DFT results

formula; space group; case; functional; cell volume per atom [A^3/atom]
Ge8SiC; Imm2; -; PET-OMAD-S (machine-learned potential); 20.0
Ru2Si; P-62m; -; r²SCAN; 13.4
InGaAl2As2Sb2; P2; -; LDA; 26.4
YHf2Al6; P6/mmm; -; r2SCAN+SOC; 18.4
PtCu; R-3m; -; PBEsol; 13.4
Ag3Au3TaNbS8; C222; -; BLYP; 30.8
Ba2IrO4; I4/mmm; +1% biaxial strain in the (110) plane; SG4; 15.2
GeSiCSn; Cc; at 5 GPa; r2SCAN+SOC; 17.1